Simulation summary

With vdW-DF-cx, we obtain for InB3N3P [Pmm2] a computed smallest valence-to-conduction band gap at the same k-point of 0.401 eV.